| formula | space group | functional | net magnetic moment μ [μB per atom] |
|---|---|---|---|
| ordered Zr0.5Ti0.5C | R-3m | r²SCAN | 0.00 |
| As2Se3 | P2_1/c | HSE06+D3 | 0.00 |